DFT results

TaNb4VN6 (R3), neutral Ta vacancy, 48-atom cell, from the pure elements / r²SCAN / formation energy 2.64 eV
M'-lutetium orthotantalate (P2/c), neutral O self-interstitial (O_i), vs. pure elements, 24 atoms/cell / SevenNet-l3i5 (machine-learned potential) / formation energy 1.92 eV